Simulation summary

RPBE//r2SCAN+rVV10 gives the reaction AlMe3 → AlMe2* + Me* (dissociative adsorption) on clean copper (100) surface (1.01 nm² cell) (remark: not checked against measurements) an adsorption energy before reaction (negative if bound) of 0.20 eV and a reaction energy (from the separated reactants to the product) of 0.30 eV.